lone niobium atom on a free-standing one-layer 1T-HfSe₂ membrane with two Se vacancies, one in each face and as near each other as possible, where it lands; r²SCAN+rVV10; Bader charge of Nb: 0.08 e; shortest Nb-Se distance: 2.56 Å; shortest Nb-Hf distance: 2.78 Å
IrSi (Pnma), Nb migration by the interstitial mechanism, axes b < a < c; DFT (r2SCAN); Bader charge of Nb (at the transition state): 1.48 e; magnetic moment of Nb (at the transition state): 0 μB; relaxation volume (at the transition state): 24.4 Å³; shortest Nb-Ir distance (at the transition state): 2.42 Å; shortest Nb-Si distance (at the transition state): 2.48 Å
single Nb atom on suspended single-layer 1H-MoSe₂ with one V_Se in the top face, where it lands from above; r²SCAN+rVV10; Bader charge of Nb: 0.85 e; Hirshfeld moment of Nb: 0.87 μB; net spin moment: 1 μB; shortest Nb-Mo distance: 2.60 Å; shortest Nb-Se distance: 2.91 Å
Pt (Fm-3m), Nb on Pt's site at the coherent twin boundary on (111); DFT (r2SCAN); Bader charge of Nb (on the site nearest the fault plane): 1.77 e; distance from Nb to its nearest atom (on the site nearest the fault plane): 2.754 Å; Bader charge of Nb (far from the fault): 1.78 e; distance from Nb to its nearest atom (far from the fault): 2.749 Å; relaxation volume (far from the fault): 1.5 Å³
clean α-Al₂O₃(0001), Nb atom (bonded to 5 Cl, and to 3 O of the surface) of intact adsorbed NbCl5, coverage 0.73 per nm²; r²SCAN on r²SCAN+rVV10 geometries (remark: at best metastable, as a reacted form is lower; less sure, as electrons probably drifted into a level that the hole pulls down); Bader charge of Nb (with the core hole, counting its charge): 2.17 e; adsorbate's gain of Bader electrons with the core hole (which overstates the charge transfer): 0.61